Calculated properties

revTPSS run on NiPd5Ge3 in Amm2, no. 38, +1.2% axial strain in the [010] direction finished: density of states within about 0.2 eV of the Fermi energy = 0.230 states/eV per atom
WC run on Ga3PSb2 in Imm2, no. 44, -3.6% biaxial strain parallel to (010) finished: cell volume per atom = 24.4 Å³/atom
PBE+D3(BJ) run on gamma-indium monoselenide finished: isotropic shear modulus μ (Hill approximation) = 14.90 GPa, isotropic Young's modulus in the Voigt–Reuss–Hill (VRH) scheme = 37.74 GPa, energy difference ΔE with respect to the P-6m2 phase = -0.50 meV per atom
DFT-PBE run on LiNiAl2 in Fm-3m, at 8 GPa finished: density of states within about 0.2 eV of the Fermi energy = 0.240 states/eV per atom, avg. Fermi velocity v_F = 9.463 10⁵ m/s